Calculated properties

[DFT-PBEsol] orthorhombic ZrHf2Nb2N5 (Imm2): density of states within about 0.4 eV of the Fermi level = 0.386 states/eV per atom
[DFT-PBEsol] Al2S3 (R-3c): volume = 17.1 Å³/atom
[PBE+D3(BJ)] 3R-NbS2, isolated sheet, 4L: calculated band gap = 0.00 eV; vs lab value: bulk NbS2 (phase not stated): band gap = 0 eV (a metal, no gap)
[r2SCAN+rVV10] trigonal ordered PtSe1.5Te0.5 (P-3m1), neutral antisite Se on the Pt sublattice (Se_{Pt}) (site 1 of 3), 36-atom supercell: density of states within about 0.4 eV of the Fermi level = 0.291 states/eV per atom
[DFT-PBEsol] (110) chalcopyrite MgSiN2 surface, slab thickness = 9.8 Å: ionization energy = 5.36 eV
[DFT-r2SCAN] rhombohedral Cu3AgO2 (R-3m): calculated band gap = 0.92 eV
[DFT-PBEsol] monoclinic Mg3Zn3Al4N8 (C2) (remark: doubtful: the cell and its end members may not have kept one structure): energy of mixing from Mg3Al2N4 and Zn3Al2N4 in the C2/c structure = 20.95 meV/atom
[HSE06@PBE] monoclinic Al4AsSb2P (Pm): calculated widest gap near the Fermi level = 1.108 eV, calculated gap between filled and empty levels = 1.108 eV
[DFT-PBEsol] γ-CuCl, S-on-Cl substitution (S_{Cl}), 1 of 16 replaced: lattice constant a = 5.294 Å, mean distance from the doped site to its 4 nearest neighbours = 2.147 Å, change in volume per atom = -0.044 %
[BLYP] trigonal Ti3CN2 (P-3m1), P-on-N substitution (P_{N}), with 12.5% phosphorus: density of states within about 0.4 eV of the Fermi level = 0.391 states/eV per atom
[PET-OMat-S (machine-learned potential)] trigonal ordered Sn0.25Si0.25Ge0.5 (P3m1): volume = 25.8 Å³/atom
[PET-OMat-S (machine-learned potential)] (010) orthorhombic Ta2O5 surface (Cmmm), slab thickness = 6.5 Å: surface energy = 0.65 J/m2
[DFT-PBE] orthorhombic Sn2SiGeO8 (Pmmm) (remark: doubtful: it includes the strain energy of another functional's geometry): formation energy = -1.54 eV/atom
[PBE0@PBE] NaLiNb2O6 (R3): calculated band gap = 5.77 eV
[AM05] NiH (Fm-3m): density of states within about 0.4 eV of the Fermi level = 0.549 states/eV per atom
[DFT-PBE] In, (001)-cut slab, ≈12-Å-thick layer: lattice constant a = 3.386 Å, mean distance to the nearest neighbour = 3.375 Å, height between the outermost atoms = 9.552 Å
[DFT-PBE] trigonal MgCdZnO3 (P-3m1), neutral O vacancy (V_{O}) (next to 6 Mg), 48-atom supercell (remark: doubtful: the moment doesn't fit the electron count, so bands are partly filled on this k-mesh): net spin moment of the cell = 0.977 μB, largest spin moment on one atom = 0.026 μB
[DFT-PBE] (010) orthorhombic ordered PdGe0.5Si0.5 surface (Pmc21), slab thickness = 12.6 Å (remark: doubtful): density of states within about 0.2 eV of the Fermi level = 0.392 states/eV per atom
[DFT-PBE] MgZn4O5 (R-3m), neutral Mg vacancy, 40-atom cell: calculated gap between filled and empty levels = 0.000 eV
[DFT (LDA)] tetragonal InGa5Al2N8 (I-4m2), neutral Ga vacancy (V_{Ga}) (site 1 of 2), 32-atom supercell: net spin moment of the cell = 0.945 μB, largest spin moment on one atom = 0.430 μB
[DFT-PBE] WMoC (P21212), P substituting for C (next to 2 Mo and 4 W), 25% P (remark: doubtful: the average over energy may be far from the value at the Fermi level itself, and can even change the other way): density of states within about 0.4 eV of the Fermi level = 0.565 states/eV per atom
[HSE06@PBE] PbSb2O6-type CaSb2O6 (P-31m), (11-20) surface, 5.3 Å film: ionization energy = 8.64 eV
[PW91] tetragonal ordered Hf0.5Zr0.5O2 (P-4m2), neutral Hf vacancy (V_{Hf}), 24-atom supercell: net spin moment of the cell = 4 μB, largest spin moment on one atom = 0.725 μB
[DFT-PBEsol] HfNb2CN2 (P-3m1): density of states within about 0.4 eV of the Fermi level = 0.361 states/eV per atom
[DFT-PBEsol] rhombohedral TiBiFe2O6 (R3), Pb-on-Fe substitution (Pb_{Fe}) (6-fold site), 1 of 8 replaced (remark: not the ground state): largest spin moment on one atom = 3.589 μB
[DFT-PBEsol] monoclinic Mg2SnGeO6 (Cm): mean distance from Ge to its 4 nearest neighbours = 1.811 Å, mean distance from Sn to its 4 nearest neighbours = 2.050 Å
[SevenNet-l3i5 (machine-learned potential)] (010) monoclinic ordered Mg0.75Zn0.25O surface (C2/m), slab thickness = 7.6 Å: surface energy = 1.86 J/m2
[DFT-PBE] (0001) hexagonal Li2MgPb surface (P63/mmc), slab thickness = 13.0 Å (remark: doubtful: it includes the strain energy of another functional's geometry): surface energy = 0.31 J/m2
[DFT (LDA)] marcasite-type FeP2 (Pnnm), (010) surface, 8.4 Å film (remark: doubtful: it includes the strain energy of another functional's geometry): surface energy = 2.25 J/m2
[PET-MAD-S 1.6 (machine-learned potential)] trigonal Hf2TiNb3N6 (P3m1): bulk modulus = 250 GPa
[DFT-PBEsol] (100) monoclinic MgSiO3 surface (C2/m), slab thickness = 10.3 Å: electron affinity = 3.34 eV
[DFT-PBEsol] NiAl, (110)-cut slab, thickness ≈ 12 Å, Sn substituted for the outermost Al: work function = 4.26 eV